First-principles data

crystal	method	remark	result
amorphous HfO₂–crystalline MoC interface, interfacial oxygen 2 nm⁻²	DFT-r2SCAN	a learned potential made the glass; this method failed its lab check	effective work function 4.309 eV
amorphous HfO₂–MnV interface	DFT-r2SCAN	a learned potential made the glass; this method failed a lab check: effective work function on HfO₂	effective work function 3.839 eV
crystalline Nb3Ir on amorphous HfSiO4 with 7 O/nm² between them	DFT-r2SCAN	a learned potential made the glass; this method failed its lab check	effective work function 4.494 eV
amorphous Al₂O₃–crystalline Zr₃Nb interface, interfacial oxygen 2 nm⁻²	DFT-r2SCAN	a learned potential made the glass; this method failed its lab check	effective work function 3.934 eV
largely disordered AlTl on amorphous ZrO2 with 4.5 O/nm² between them	DFT-r2SCAN	a learned potential made the glass; this method failed its lab check	effective work function 3.469 eV
amorphous HfO₂–AlNb interface	DFT-r2SCAN	a learned potential made the glass; this method failed a lab check: effective work function on HfO₂	effective work function 3.642 eV
amorphous Al₂O₃–Zn₃Hf interface	DFT-r2SCAN	a learned potential made the glass; this method failed a lab check: effective work function on HfO₂	effective work function 3.957 eV
amorphous HfO₂–CaSi₃ interface	DFT-r2SCAN	a learned potential made the glass; this method failed a lab check: effective work function on HfO₂	effective work function 3.320 eV
largely disordered CdPt on amorphous Al2O3 with 7 O/nm² between them	DFT-r2SCAN	a learned potential made the glass; this method failed its lab check	effective work function 5.834 eV
amorphous Al₂O₃–crystalline Zr₃TiC₄ interface, interfacial oxygen 2 nm⁻²	DFT-r2SCAN	a learned potential made the glass; this method failed its lab check	effective work function 3.450 eV
Zn3V on amorphous SiO2	DFT-r2SCAN	a learned potential made the glass	effective work function 4.027 eV; workfunction of the detached gate metal 4.322 eV; unrelaxed work of separation 0.175 J/m^2
amorphous HfO₂–largely disordered RuZr interface	DFT-r2SCAN	a learned potential made the glass; this method failed its lab check	effective work function 3.832 eV